Computed values

Crystal & System & Functional & Remark & Electric quadrupole interaction constant C_Q(⁶⁷Zn) [MHz] \\
\hline
amorphous InGaZnO4 of low density (5.24 g/cm³) & Zn atom (bonded to 4 O; to 5 O without the defect; 2.24 Å from the defect) at an O vacancy (charge 0; the missing O was bonded to 2 In and 1 Zn; nearest metals In at 1.6 Å, In at 1.7 Å, Zn at 2.2 Å, Ga at 3.2 Å and Zn at 3.3 Å) & HSE06 on r²SCAN geometries & such values missed their lab check; a learned potential made the glass & 25.6 \\